HSE06 band edges on the r2SCAN+rVV10 line-up run on MFM capacitor at V = 0 (film: Pca21 Hf0.5Zr0.5O2 (001), both electrodes: TiN (111) with Ti termination), ordered alloy slab spanning 8 cation planes, NaCl-structure TiN constrained to the film's in-plane lattice, one domain, abrupt interfaces, 1/2 extra oxygen per outermost cation at the top interface, P referenced to cubic fluorite and pointing away from that interface (remark: this method missed its lab check; the film became distorted at an interface) finished: electron barrier height for polarization directed toward the interface = 0.81 eV
HSE06 band edges on the r2SCAN+rVV10 line-up run on MFM capacitor at V = 0 (film: Pca21 HfO2 (001), both electrodes: TiB2 (0001) with Ti termination), 8 cation layers, mismatch taken up by straining the AlB2-type TiB2, abrupt interfaces, no domain walls, P = 0 taken at cubic fluorite (remark: this method missed its lab check) finished: n-type Schottky barrier with polarisation pointing away from the interface = 1.51 eV, electron barrier height for polarization directed toward the interface = 1.08 eV, hole injection barrier at the electrode from which the polarization points away = 4.60 eV, hole barrier Φh at the interface with positive bound polarization charge = 5.03 eV
PBEsol with a finer k-mesh on r2SCAN+rVV10 geometries run on a shorted capacitor of tetragonal (P4mm) BaTiO3 (001) between Cr(001) electrodes, 17 cation planes thick, ending in BaO, bcc Cr strained to fit the film, started as one domain, polarity named as it started (remark: the same calculation in HSE06 missed its lab check; the film split into two opposed domains, so its polarization and field are only means; carriers spilled into the film in r2SCAN+rVV10, so barriers and fields reflect a pinned band edge, not the interface; rough, as the potential in the film isn't linear) finished: n-type Schottky barrier with polarisation pointing away from the interface = -0.46 eV, electron barrier height for polarization directed toward the interface = -0.48 eV, hole injection barrier at the electrode from which the polarization points away = 2.21 eV, hole barrier Φh at the interface with positive bound polarization charge = 2.23 eV
PBEsol with a finer k-mesh on r2SCAN+rVV10 geometries run on tetragonal PbTiO3(001) film (space group P4mm) between two short-circuited RuO2-terminated SrRuO3(001) electrodes, 17 cation planes thick, PbO-terminated, cubic perovskite SrRuO3 electrodes strained to the film, abrupt single-domain model, with Ca replacing all outermost cations at the top interface, P pointing away from the top interface (remark: the same calculation in HSE06 missed its lab check; sensitive to spin; a band edge is near the Fermi level in r2SCAN+rVV10, so carriers may spill into the film) finished: n-type Schottky barrier with polarisation pointing away from the interface = 1.16 eV, electron barrier height for polarization directed toward the interface = -0.05 eV, hole injection barrier at the electrode from which the polarization points away = 0.46 eV, hole barrier Φh at the interface with positive bound polarization charge = 1.67 eV
RPBE on r2SCAN+rVV10 geometries run on SrMoO3(001)/wz-GaN(0001)/SrMoO3(001) heterostructure in short circuit with MoO2 electrode termination at both interfaces, t = 8 cation planes, SrMoO3 (Pm-3m perovskite) strained to film, abrupt, single-domain (remark: the same calculation in HSE06 missed its lab check; a band edge is near the Fermi level in r2SCAN+rVV10, so carriers may spill into the film; in GaN, electron barriers came out too high and hole barriers too low) finished: n-type Schottky barrier with polarisation pointing away from the interface = 1.28 eV, electron barrier height for polarization directed toward the interface = 0.15 eV, hole injection barrier at the electrode from which the polarization points away = 0.76 eV, hole barrier Φh at the interface with positive bound polarization charge = 1.88 eV
r2SCAN+rVV10 run on wurtzite-phase ZnO (0001) layer between two grounded Hf-terminated HfN (111) contacts, single-domain model, film thickness of 8 cation planes, HfN (rock salt) epitaxially strained to the film (remark: the same calculation in HSE06 missed its lab check; an interface reacted; sensitive to the k-mesh; a band edge is near the Fermi level in r2SCAN+rVV10, so carriers may spill into the film) finished: n-type Schottky barrier with polarisation pointing away from the interface = -0.08 eV, electron barrier height for polarization directed toward the interface = -0.24 eV, hole injection barrier at the electrode from which the polarization points away = 1.26 eV, hole barrier Φh at the interface with positive bound polarization charge = 1.43 eV
self-consistent HSE06 on r2SCAN+rVV10 geometries run on a shorted capacitor of polar (Pca21) HfO2 (001) between VO2-ended SrVO3(001) electrodes, 8 cation planes thick, cubic perovskite SrVO3 strained to fit the film, abrupt single-domain model, polarization counted from cubic fluorite (remark: the same calculation in HSE06 missed its lab check; the electrode is strained by up to 7.2%; an electrode reconstructed; sensitive to spin; a hybrid is unreliable in the metal) finished: n-type Schottky barrier with polarisation pointing away from the interface = 2.87 eV, electron barrier height for polarization directed toward the interface = 3.69 eV, hole injection barrier at the electrode from which the polarization points away = 3.31 eV, hole barrier Φh at the interface with positive bound polarization charge = 2.48 eV
PBEsol on r2SCAN+rVV10 geometries run on short-circuited Ru(0001)/HfO2(111)/Ru(0001) capacitor with a polar Pca2_1 film, 6 cation planes thick, hcp Ru strained to fit the film, abrupt single-domain model, polarization counted from cubic fluorite, with 1/2 N added for each outermost cation at its top interface, polarized toward the top interface (remark: the same calculation in HSE06 missed its lab check) finished: n-type Schottky barrier with polarisation pointing away from the interface = 1.88 eV, electron barrier height for polarization directed toward the interface = 2.20 eV, hole injection barrier at the electrode from which the polarization points away = 2.52 eV, hole barrier Φh at the interface with positive bound polarization charge = 2.20 eV
PBEsol with a finer k-mesh on r2SCAN+rVV10 geometries run on tetragonal KNbO3(001) film (space group P4mm) between two short-circuited SrO-terminated SrMoO3(001) electrodes, 17 cation planes thick, ending in NbO2, cubic perovskite SrMoO3 strained to fit the film, started as one domain, polarity named as it started (remark: the same calculation in HSE06 missed its lab check; the film split into two opposed domains, so its polarization and field are only means; sensitive to the k-mesh; carriers spilled into the film in r2SCAN+rVV10, so barriers and fields reflect a pinned band edge, not the interface; rough, as the potential in the film isn't linear) finished: n-type Schottky barrier with polarisation pointing away from the interface = -0.31 eV, electron barrier height for polarization directed toward the interface = -0.37 eV, hole injection barrier at the electrode from which the polarization points away = 1.83 eV, hole barrier Φh at the interface with positive bound polarization charge = 1.89 eV
PBEsol with a finer k-mesh on r2SCAN+rVV10 geometries run on metal-ferroelectric-metal stack of (111)-oriented Pca2_1 Hf0.5Zr0.5O2 and Pt(111) electrodes at zero bias, 10 cation layers, ordered cation arrangement, fcc platinum pseudomorphic to the film, single ferroelectric domain, abrupt junctions, P relative to centrosymmetric cubic fluorite (remark: the same calculation in HSE06 missed its lab check; an electrode reconstructed) finished: n-type Schottky barrier with polarisation pointing away from the interface = 2.13 eV, electron barrier height for polarization directed toward the interface = 2.11 eV, hole injection barrier at the electrode from which the polarization points away = 1.89 eV, hole barrier Φh at the interface with positive bound polarization charge = 1.91 eV
PBEsol on r2SCAN+rVV10 geometries run on shorted MIM capacitor with a wurtzite Al0.67Sc0.33N(0001) dielectric and Pt(111) electrodes, 8 cation monolayers, zigzag cation ordering, fcc Pt electrodes strained to the film's in-plane lattice, abrupt single-domain, electrode metal of the first plane at the top interface swapped for Ru, P pointing from the top interface toward the bottom one (remark: the same calculation in HSE06 missed its lab check; an electrode reconstructed) finished: n-type Schottky barrier with polarisation pointing away from the interface = 1.31 eV, electron barrier height for polarization directed toward the interface = 1.91 eV, hole injection barrier at the electrode from which the polarization points away = 1.56 eV, hole barrier Φh at the interface with positive bound polarization charge = 0.97 eV
LDA on r2SCAN+rVV10 geometries run on wurtzite-structured Ga0.67Sc0.33N(0001) thin film with hafnium (0001) top and bottom electrodes shorted together, thickness: 8 cation planes, alloy ordering: zigzag chains of the minority cation, electrodes: hcp Hf strained to the film, domain state: single (remark: the same calculation in HSE06 missed its lab check; an interface reacted; rough, as the potential in the film isn't linear) finished: n-type Schottky barrier with polarisation pointing away from the interface = 0.73 eV, electron barrier height for polarization directed toward the interface = 1.09 eV, hole injection barrier at the electrode from which the polarization points away = 2.30 eV, hole barrier Φh at the interface with positive bound polarization charge = 1.94 eV
PBEsol with a finer k-mesh on r2SCAN+rVV10 geometries run on a shorted capacitor of polar (Pca21) Hf0.5Zr0.5O2 (111) between Rh(111) electrodes, 6 cation planes thick, ordered alloy, fcc Rh strained to fit the film, abrupt single-domain model, polarization counted from cubic fluorite, with 1/2 O removed and 1/2 F added for each outermost cation at its top interface, polarized away from the top interface (remark: the same calculation in HSE06 missed its lab check) finished: n-type Schottky barrier with polarisation pointing away from the interface = 1.51 eV, electron barrier height for polarization directed toward the interface = 1.89 eV, hole injection barrier at the electrode from which the polarization points away = 2.48 eV, hole barrier Φh at the interface with positive bound polarization charge = 2.10 eV
HSE06 band edges on the r2SCAN+rVV10 line-up run on a shorted capacitor of polar (Pca21) ZrO2 (001) between Mo(110) electrodes, 8 cation planes thick, bcc Mo strained to fit the film, abrupt single-domain model, polarization counted from cubic fluorite, with 1 O added for each outermost cation at its top interface, polarized away from the top interface (remark: this method missed its lab check) finished: n-type Schottky barrier with polarisation pointing away from the interface = 2.10 eV, electron barrier height for polarization directed toward the interface = 1.79 eV, hole injection barrier at the electrode from which the polarization points away = 3.44 eV, hole barrier Φh at the interface with positive bound polarization charge = 3.75 eV
spin-polarized r2SCAN+rVV10 on geometries relaxed without spin run on shorted MIM capacitor with a wurtzite AlN(0001) dielectric and Pd(001) electrodes, ferroelectric: 8 cation layers, single domain, electrodes: FCC Pd strained to the ferroelectric, interfaces: abrupt (remark: the same calculation in HSE06 missed its lab check) finished: n-type Schottky barrier with polarisation pointing away from the interface = 3.62 eV, electron barrier height for polarization directed toward the interface = 3.15 eV, hole injection barrier at the electrode from which the polarization points away = 1.29 eV, hole barrier Φh at the interface with positive bound polarization charge = 1.76 eV
TASK on r2SCAN+rVV10 geometries run on shorted capacitor with tetragonal (P42/nmc) ZrO2(100) meeting the terminal Ta plane of TaN(111) at both interfaces, thickness 8 cation planes, lattice fixed to that of the polar phase, pseudocubic notation, in-plane fourfold axis along the long axis of the polar phase, rocksalt TaN electrodes matched to the film, abrupt single-domain (remark: the same calculation in HSE06 missed its lab check; an electrode reconstructed) finished: average electron Schottky barrier of the top and bottom interfaces = 0.70 eV, average p-type Schottky barrier height of the two interfaces = 4.64 eV
RPBE on r2SCAN+rVV10 geometries run on short-circuited Mo(110)/Hf0.5Zr0.5O2(001)/Mo(110) capacitor with a polar Pca2_1 film, 8 cation planes, ordered cation sublattice, film's in-plane lattice imposed on bcc Mo, abrupt monodomain model, top interface with Sc on all outermost cation sites and a deficit of 1/2 O per such site, P (from cubic fluorite) pointing away from the bottom interface (remark: the same calculation in HSE06 missed its lab check; the film became distorted at an interface) finished: n-type Schottky barrier with polarisation pointing away from the interface = 1.31 eV, electron barrier height for polarization directed toward the interface = 0.70 eV, hole injection barrier at the electrode from which the polarization points away = 2.82 eV, hole barrier Φh at the interface with positive bound polarization charge = 3.44 eV
PBEsol with a finer k-mesh on r2SCAN+rVV10 geometries run on metal–ferroelectric–metal stack (Pca2_1 Hf0.5Zr0.5O2 (001) film, TaN (001) electrodes, short-circuited), abrupt monodomain MFM stack, ordered alloy of 8 cation layers, rs-TaN strained to the ferroelectric's lattice, P with respect to cubic fluorite (remark: the same calculation in HSE06 missed its lab check; the electrode is strained by up to 6.9%) finished: electron barrier height for polarization directed toward the interface = 0.83 eV
r2SCAN+rVV10 run on a shorted capacitor of wurtzite Zn0.67Mg0.33O (0001) between Mo-ended MoN(0001) electrodes, 8 cation planes thick, ordered alloy with zigzag chains of the rarer cation, NiAs-type MoN strained to fit the film, single domain (remark: the same calculation in HSE06 missed its lab check; an interface reacted; carriers spilled into the film in r2SCAN+rVV10, so barriers and fields reflect a pinned band edge, not the interface) finished: n-type Schottky barrier with polarisation pointing away from the interface = -0.43 eV, electron barrier height for polarization directed toward the interface = -0.82 eV, hole injection barrier at the electrode from which the polarization points away = 2.58 eV, hole barrier Φh at the interface with positive bound polarization charge = 2.97 eV
spin-polarized r2SCAN+rVV10 on geometries relaxed without spin run on MFM capacitor at V = 0 (film: Pca21 ZrO2 (001), both electrodes: TiN (111) with Ti termination), 8 cation planes thick, rock-salt TiN strained to fit the film, abrupt single-domain model, polarization counted from cubic fluorite, with 1/2 O removed and 1/2 N added for each outermost cation at its top interface, polarized toward the top interface (remark: the same calculation in HSE06 missed its lab check; a band edge is near the Fermi level in r2SCAN+rVV10, so carriers may spill into the film; electrons in the film probably pin an interface's barrier) finished: n-type Schottky barrier with polarisation pointing away from the interface = 0.82 eV, electron barrier height for polarization directed toward the interface = 0.20 eV, hole injection barrier at the electrode from which the polarization points away = 3.62 eV, hole barrier Φh at the interface with positive bound polarization charge = 4.23 eV
RPBE on r2SCAN+rVV10 geometries run on short-circuited Cu(111)/Hf0.5Zr0.5O2(001)/Cu(111) capacitor with a polar Pca2_1 film, 8 cation layers, ordered cation arrangement, fcc copper pseudomorphic to the film, single ferroelectric domain, abrupt junctions, P relative to centrosymmetric cubic fluorite (remark: the same calculation in HSE06 missed its lab check) finished: electron barrier height for polarization directed toward the interface = 2.49 eV, hole barrier Φh at the interface with positive bound polarization charge = 1.68 eV
TASK on r2SCAN+rVV10 geometries run on Pt(001)/P4mm-KNbO3(001)/Pt(001) junction in short circuit, film 16 cation planes thick, bottom/top terminal layers NbO2/KO, fcc Pt electrodes adopting the film's in-plane lattice parameter, abrupt, single-domain, polarization directed toward the upper interface (remark: the same calculation in HSE06 missed its lab check; a band edge is near the Fermi level in r2SCAN+rVV10, so carriers may spill into the film) finished: n-type Schottky barrier with polarisation pointing away from the interface = 0.20 eV, electron barrier height for polarization directed toward the interface = 0.22 eV, hole injection barrier at the electrode from which the polarization points away = 2.24 eV, hole barrier Φh at the interface with positive bound polarization charge = 2.23 eV
PBEsol on r2SCAN+rVV10 geometries run on shorted capacitor of polar (Pca21) Hf0.5Zr0.5O2 (001) on Ti-ended TiN(111) and under Pd(111), 8 cation planes thick, ordered alloy, rock-salt TiN and fcc Pd strained to fit the film, abrupt single-domain model, polarization counted from cubic fluorite, polarized away from the top interface (remark: the same calculation in HSE06 missed its lab check; the top electrode is strained by up to 5.4%; the film became distorted at an interface) finished: n-type Schottky barrier with polarisation pointing away from the interface = 1.86 eV, electron barrier height for polarization directed toward the interface = 0.33 eV, hole injection barrier at the electrode from which the polarization points away = 2.11 eV, hole barrier Φh at the interface with positive bound polarization charge = 3.65 eV
PBEsol with a finer k-mesh on r2SCAN+rVV10 geometries run on short-circuited W(110)/Hf0.5Zr0.5O2(001)/W(110) capacitor with a polar Pca2_1 film, 8 cation planes thick, ordered alloy, bcc W strained to fit the film, abrupt single-domain model, polarization relative to cubic fluorite, Ta replacing the metal in the top electrode's first plane, P pointing away from the top interface (remark: the same calculation in HSE06 missed its lab check) finished: n-type Schottky barrier with polarisation pointing away from the interface = 1.15 eV, electron barrier height for polarization directed toward the interface = 1.76 eV, hole injection barrier at the electrode from which the polarization points away = 2.90 eV, hole barrier Φh at the interface with positive bound polarization charge = 2.30 eV
HSE06 band edges on the r2SCAN+rVV10 line-up run on a shorted capacitor of polar (Pca21) Hf0.5Zr0.5O2 (001) between O-ended IrO2(100) electrodes, 8 cation planes thick, ordered alloy, rutile IrO2 strained to fit the film, abrupt single-domain model, polarization counted from cubic fluorite, with 1 O added for each outermost cation at its top interface, polarized toward the top interface (remark: this method missed its lab check; carriers spilled into the film in r2SCAN+rVV10, so barriers and fields reflect a pinned band edge, not the interface) finished: n-type Schottky barrier with polarisation pointing away from the interface = 4.16 eV, electron barrier height for polarization directed toward the interface = 5.51 eV, hole injection barrier at the electrode from which the polarization points away = 1.65 eV, hole barrier Φh at the interface with positive bound polarization charge = 0.30 eV